Computed values

We ran ωB97M-V/C-PCM//B3LYP-D4 on the solution-phase reaction H2O + Hf(OH)3(NH2) → NH3 + Hf(OH)4 (solvent: water) (undissociated molecules at 1 mol/L in pure water, no explicit solvent) (remark: checked against only a few measurements) and found that its Gibbs energy of reaction at 25 °C is -69.5 kJ/mol.
When Zn2SnO4 (P4122) containing 7.7×10²⁰ cm⁻³ substitutional Mo on Sn sites (6.25% site fraction) (periodic array of neutral dopants, at the undoped r2SCAN lattice, no spin-orbit coupling) is calculated with r2SCAN meta-GGA (remark: not checked against measurements), the mean energy of the minority-spin Mo d level in the conduction band (above the valence band edge) is 3.98 eV, the bottom of the minority-spin Mo d level in the conduction band (above the valence band edge) is 3.54 eV, the top of the minority-spin Mo d level in the conduction band (above the valence band edge) is 4.50 eV, the filling of the minority-spin Mo d level in the conduction band is 0.0 % and the share on Mo of the minority-spin Mo d level in the conduction band is 67 %.
We ran ωB97M-V/SMD//B3LYP-D4 on the Zn-O bond-breaking reaction between H3PO4 and Zn(OH)(H2O)2-OSn(OH)3 in water (model cluster for oxides of In, Ga, Zn or Sn, including IGZO and ITO) (3 further explicit waters, etchant at 1 mol/L, a path on which the metal first binds the new group) (remark: this method missed its lab check; includes the metal's uptake of water; the metal may hold too few waters; forms with a further bridge, which can be much lower, were left out) and found that its Gibbs energy of the reactant complex relative to the separated reactants (25 °C) is -132.5 kJ/mol, its Gibbs energy of the intermediate relative to the separated reactants (with the bond whole and a new group other than water on the metal, 25 °C) is -140.5 kJ/mol, its Gibbs energy of the second transition state relative to the separated reactants (Zn-O breaks, 25 °C) is -124.0 kJ/mol and its Gibbs energy of the product complex relative to the separated reactants (25 °C) is -127.5 kJ/mol.
When initially bare α-quartz SiO2(0001), closed by siloxane bridges, after replacing 0.7 O per nm² by S (1.44 nm² cell) is calculated with RPBE//r²SCAN+rVV10, the shift of the vacuum level from the unmodified surface (against the potential deep in the slab) is -0.02 eV.
We ran r2SCAN meta-GGA on monolayer SnTe in the SnS structure (at +2% strain along the zigzag axis with the other axis held, in a form with the polar displacement turned along the zigzag axis, on the polar form's lattice) (remark: not checked against measurements) and found that its energy relative to the polar form is 20.41 meV per 4-atom cell.
When PbSe (space group Fm-3m) is calculated with r2SCAN meta-GGA, the Bader charge of Pb (on the site beside 6 Se) is 0.95 e and the Bader charge of Se (on the site beside 6 Pb) is -0.95 e.
We ran HSE06 ΔSCF on r²SCAN+rVV10 geometries on an N atom (in C6H18N3Ti; bonded to 2 C and Ti, and to Ga of the surface) of the adsorbed product of the step O-H* + Ti(NMe2)4 → O-Ti(NMe2)3* + HNMe2 on hydroxylated β-Ga2O3(010), with 5.8 terminal OH and 5.8 bridging OH per nm² (coverage 0.73 per nm²) (remark: its lab check passed, but had no case like this; the product may have lower forms) and found that its core-level N 1s binding energy (from the vacuum level of the adsorbate-free surface, calibrated to one measured line) is 402.91 eV.
We ran HSE06 hybrid DFT on Mn_Si in 3C-SiC (net spin 4 μB at charge -1 and 5 μB at charge -2) (remark: such energies were too low in their lab check) and found that its vertical photoionization energy (electron release from charge -2) is 0.43 eV and its vertical emission energy if radiative (hole capture at charge -2) is 1.80 eV.
When a Cl atom (in Cl3Zr; bonded to Zr, and to La of the surface; accepting 2 H bonds from O; one of 2 alike) of the adsorbed product of the step O-H* + ZrCl4 → O-ZrCl3* + HCl on (0001)-oriented hexagonal La2O3 with a hydroxylated surface carrying 10.0 OH sites per nm² (coverage 0.83 per nm²) is calculated with r²SCAN ΔSCF on r²SCAN+rVV10 geometries (remark: not checked against measurements; one of several forms of this termination; the surface is metastable, as it has a lower form; the product may have lower forms), the initial-state part of the Cl 2p3/2 shift (relative to Cl bonded to Zr in gaseous ZrCl4) is -2.73 eV.
We ran PBEsol on HSE06 geometries on Ir_i in beta-Si3N4 (charge +2, spin 1/2, about Ci symmetry) and found that its net spin on all the Ir atoms is 0.67 electrons, its net spin on all the N atoms is 0.32 electrons and its net spin on all the Si atoms is 0.01 electrons.
When gaseous GaOCl (name: chlorooxogallium) is calculated with G0W0@ωB97X-D3(BJ)//ωB97X-D3(BJ), the binding energy of occupied level 1 (counted from the highest, with levels of like energy grouped) is 10.6 eV.
When Pb_As in monoclinic As2Se3 (space group P21/c) (on the 4e site with 3 Se neighbours at a mean 2.43 Å) is calculated with HSE06 hybrid DFT (remark: spin-orbit coupling matters here, and is left out; not checked against measurements), the transition level above valence band (+1/-1) is 0.55 eV and the transition level below conduction band (+1/-1) is 1.48 eV.
When the band of the O-H stretch of OH bonded to Ga (one mode per cell) at the reacting site before the step O-H* + SiMe3(NMe2) → O-SiMe3* + HNMe2 on amorphous InGaZnO4 surface carrying 6.9 × 10¹⁴ OH/cm² (1.2 nm² cell) is calculated with DFT (PBEsol) (remark: one small patch, and a learned potential made the glass), the mean length of the stretching bonds is 0.971 Å.
When the band of the C-H stretch of CH bonded to two C (4 modes per cell) at the reacting site after the step Si-H* + CoCp2 → Si-C5H5* + CoH(C5H5) on 2×1-reconstructed (100) face of silicon with one hydrogen atom chemisorbed on every dimer atom (1.2 nm² cell) is calculated with rev-vdW-DF2 (remark: the product may have lower forms), the harmonic wavenumber (intensity-weighted mean) is 3116 cm-1.
When a Ga vacancy near the interface of SiO2 on the polar faces of Al0.25Ga0.75N (0.8 Å into the Al0.25Ga0.75N from interface 1, the metal face, (0001), of Al0.25Ga0.75N against SiO2, at a site bonded to 3 N + 1 O) is calculated with HSE06 hybrid DFT (remark: one site in one model; includes a wider rearrangement of the stack; not converged with the cell's size; this method missed its lab check), the vertical level above valence band of Al0.25Ga0.75N (charge -2 to -3) is 3.57 eV, the relaxation energy after the vertical transition (charge -2 to -3) is 0.84 eV, the vertical level above valence band of Al0.25Ga0.75N (charge -3 to -2) is 2.05 eV, the relaxation energy after the vertical transition (charge -3 to -2) is 0.68 eV and the mass-weighted displacement ΔQ between the charge states (-2/-3) is 2.2 amu^½ Å.
We ran r2SCAN meta-GGA on Sn_B-doped cubic BN (F-43m) at 3.12% B-site occupancy (2.7×10^21 cm^-3) (periodic array of neutral dopants, at the undoped r2SCAN lattice, no spin-orbit coupling) (remark: not checked against measurements) and found that its Fermi level above the conduction band edge is 0.680 eV.
When the reaction AsH3(g) → AsH2* + H* (dissociative adsorption; AsH2 goes to the Ge atom and H to the Sn atom) at the two atoms of one dimer (bare Ge and bare Sn) on hydrogen-passivated (2×1) reconstruction of the germanium (001) surface, outside the reaction site (2.56 nm² cell) is calculated with HSE06-D3(BJ)//r²SCAN+rVV10 with a ωB97M-V cluster correction (remark: r2SCAN+rVV10 missed its lab check on barriers; a lower path may exist), the activation barrier (from the adsorbed state) is 1.17 eV, the transition-state energy (relative to the separated reactants) is 0.30 eV and the reverse barrier is 1.98 eV.
When the (F_O–H_i) defect complex in ferroelectric orthorhombic HfO2 (charge -2, at a 3-fold site of O, C1 symmetry) is calculated with PBEsol at r²SCAN's lattice, the bond length H-Hf (the shortest at the defect, 96-site cell, one k-point) is 1.915 Å and the bond length F-H (at the defect, 96-site cell, one k-point) is 2.190 Å.
When an O atom (bonded to 4 Zn; 2.81 Å from the defect) at an O vacancy (charge +2; the missing O was bonded to 4 Zn; nearest metals Zn at 1.9 Å, Zn at 2.0 Å, Zn at 2.1 Å, Zn at 2.9 Å and Zn at 3.3 Å) in amorphous In-Zn oxide (In:Zn = 1:5) is calculated with HSE06 on r²SCAN geometries (remark: such values missed their lab check; a learned potential made the glass), the quadrupole coupling C_Q of ¹⁷O is 2.64 MHz.
When ZnSe (space group F-43m) doped with 3.4×10²⁰ cm⁻³ N occupying 1.56% of the Se sublattice (periodic array of neutral dopants, at the undoped r2SCAN lattice, no spin-orbit coupling) is calculated with r2SCAN meta-GGA (remark: not checked against measurements), the number of free holes per dopant is 1.
We ran r²SCAN+rVV10 on polar Pca2₁ Hf0.5Zr0.5O2 containing Mg on 3.12% of cation sites together with compensating O-site vacancies on 1.56% of O sites (clamped to the polar phase's (001) plane at +3% biaxial strain, in its own lowest orientation, one quasi-random Zr16Hf15MgO63 cell) and found that its effective coordination number of Mg is 5.0, its mean bond length of Mg is 2.088 Å, its effective coordination number of Hf is 6.4, its mean bond length of Hf is 2.136 Å, its effective coordination number of Zr is 6.4 and its mean bond length of Zr is 2.151 Å.
When an O atom (bonded to 4 Zn; 2.63 Å from the defect) at an O vacancy holding one H (charge -1; as H on metal; the missing O was bonded to 1 In and 3 Zn; nearest metals In at 1.7 Å, Zn at 1.9 Å, Zn at 2.0 Å, Zn at 2.2 Å and Zn at 3.1 Å) in indium zinc oxide (amorphous, 1 In per 3 Zn) is calculated with HSE06 on r²SCAN geometries (remark: such values missed their lab check; a learned potential made the glass; it may ionize in a larger cell; metals trap two of the electrons, and in HSE06 such forms are almost never as stable as charge +1), the quadrupole coupling C_Q of ¹⁷O is -2.58 MHz.
When the (B_Si–La_Hf) defect complex in hafnon (HfSiO4) (in its lowest form at each charge) is calculated with DD-r²SCAN (remark: not checked against measurements), the lowest principal value of the elastic dipole (positive if it expands the crystal) (charge 0) is 15.2 eV, the middle principal value of the elastic dipole (positive if it expands the crystal) (charge 0) is 17.5 eV and the highest principal value of the elastic dipole (positive if it expands the crystal) (charge 0) is 25.8 eV.
When the gas-phase silylation Cu(dmap)2 + SiHCl3 → Cu(SiCl3)(dmap) + Hdmap (Hdmap: 1-dimethylamino-2-propanol, dmap: 1-dimethylamino-2-propoxide) is calculated with PBE0-D3(BJ)//ωB97X-D3(BJ) (remark: not checked against measurements), the transition-state enthalpy at 298 K (relative to the separated reactants, doublet path, step 1 of 2) is 3.8 kJ/mol.
We ran r²SCAN with semicore states on a Ga atom (bonded to 4 O at 1.82 to 1.88 Å) (the 3rd highest in coupling of 3 such) in a-InGaZnO (In:Ga:Zn = 1:4:1) (defect-free, quenched sample 4) (remark: such values missed their lab check; a learned potential made the glass) and found that its quadrupole coupling C_Q of ⁷¹Ga is 16.0 MHz.
We ran transition-state theory with Eckart tunneling on ωB97M-V//ωB97X-D3(BJ) on the gas-phase proton-transfer reaction WOF2I2 + HI → WOFI3 + HF (remark: this method missed its lab check on rates) and found that its log10 of the reaction probability per collision (100 °C, high-pressure limit) is -14.6, its log10 of the reaction probability per collision (200 °C, high-pressure limit) is -12.4, its log10 of the reaction probability per collision (300 °C, high-pressure limit) is -10.9 and its log10 of the reaction probability per collision (400 °C, high-pressure limit) is -9.9.
We ran r2SCAN meta-GGA on Ca_Ti in TiB2 (space group P6/mmm) (rich limits set by the pure elements or spontaneous vacancies, ignoring other compounds) (remark: not checked against measurements; may not be converged with the cell's size) and found that its solution energy (Ti-rich, Ca from bulk Ca) is 4.08 eV and its solution energy (B-rich, Ca from bulk Ca) is 0.72 eV.
When interfacial H at coincident Cu(111)/w-AlN(000-1) (N-terminated) (one solute atom per 0.72 nm², matched at 13:9 surface cells, rotated by 13.9°, AlN strained by -2.2% and -2.2%) is calculated with r2SCAN meta-GGA (remark: not checked against measurements; an idealized interface, with no sites tried inside the AlN; the cell's two interfaces act on each other across the thin layer), the segregation energy from an interstitial site in bulk Cu (negative if bound) (most stable site) is -1.05 eV.
When the (Mg_Hf–Sr_Hf) defect complex in ordered Hf0.5Zr0.5O2 (space group Pc) (polar orthorhombic phase, Hf and Zr in alternate (001) planes, charge -1, spin 1/2, about C1 symmetry, nucleus: Hf with 7 O at 2.05 to 2.27 Å, 4.56 Å from the atom with the most spin) is calculated with r²SCAN on HSE06 geometries (remark: this charge is never the stable one; the isotropic part lacks core polarization), the isotropic ¹⁷⁷Hf hyperfine coupling a is 1.08 MHz and the axial ¹⁷⁷Hf hyperfine coupling b (A∥ = a + 2b) is 0.32 MHz.
We ran binary-encounter-Bethe (BEB) theory on G0W0 levels//ωB97X-D3(BJ) on gaseous IrF5 (name: iridium pentafluoride) (remark: not checked against measurements) and found that its total electron-impact ionization cross section at 200 eV is 9.91 Å², its total electron-impact ionization cross section at 500 eV is 6.59 Å² and its total electron-impact ionization cross section at 1000 eV is 4.21 Å².
When the cleavage of the In–O bond by H3PO4 in water for the In(OH)2(H2O)-OIn(OH)2(H2O) cluster model of In2O3 (3 further explicit waters, etchant at 1 mol/L, a path on which the metal first binds the new group) is calculated with PBE0-D3(BJ)/SMD//B3LYP-D4 (remark: this method missed its lab check; includes the metal's uptake of water; the metal may hold too few waters; forms with a further bridge, which can be much lower, were left out), the Gibbs energy of the reactant complex relative to the separated reactants (25 °C) is -87.5 kJ/mol, the Gibbs energy of the first transition state relative to the separated reactants (In-O forms, 25 °C) is -73.4 kJ/mol, the Gibbs energy of the first intermediate relative to the separated reactants (with the bond whole and a new group other than water on the metal, 25 °C) is -115.3 kJ/mol, the Gibbs energy of the second transition state relative to the separated reactants (In-O forms and H transfer, 25 °C) is -92.6 kJ/mol, the Gibbs energy of the second intermediate relative to the separated reactants (with the bond whole and a new group other than water on the metal, 25 °C) is -102.3 kJ/mol and the Gibbs energy of the third transition state relative to the separated reactants (In-O breaks, 25 °C) is -68.9 kJ/mol.
We ran r2SCAN meta-GGA on a Ga atom (bonded to 4 O; 3.84 Å from the defect) at interstitial H (charge -1; as H on metal; nearest metals Ga at 1.6 Å, Ga at 2.3 Å, Ga at 2.8 Å, Ga at 2.9 Å and Zn at 3.0 Å) in amorphous Ga-Zn oxide (Ga:Zn = 5:1) (remark: not checked against measurements; a learned potential made the glass; usually not the lowest form at this charge; without the cell's charged background, about 0.2 eV higher per unit of positive charge; with the core hole its sign may differ) and found that its initial-state Ga 1s binding-energy shift (relative to its element's mean in the defect-free film) is 0.25 eV and its initial-state Ga 1s binding-energy shift (relative to the same atom without the defect) is -0.01 eV.